Computed values

trigonal Si3GeSn2 (P3m1), (11-20)-oriented surface, 6.2 Å layer with hydrogen surface passivation / PBEsol / IP 4.7 eV
pyrite-type PdF2, (001)-oriented surface, 10.5 Å slab / PBE (remark: doubtful: the cells may differ in a second way, such as a distortion that only some of them made, so their differences needn't come from the stated change) / IP 6.4 eV
cubic K2SiF6 (Fm-3m), (110) surface, 11.4 Å film / PBE / IP 8.2 eV
monoclinic InGaAlP3 (Cm), (010)-oriented surface, 5.9 Å slab / PBEsol / IP 5.5 eV